First-principles data

## O vacancy near the interface between amorphous HfO$_2$ and monolayer WS$_2$, HfO$_2$ on top, distance to interface 1 = 4.2 Å, in a-HfO$_2$, Hf coordination number 3
HISS results
remark: one site in one model; one charge is only metastable; a lower structure may be missing; the same calculation in HSE06 missed its lab check
transition level above valence band of monolayer WS2 (+2/+1): 2.46 eV
transition level above valence band of monolayer WS2 (+2/0): 2.46 eV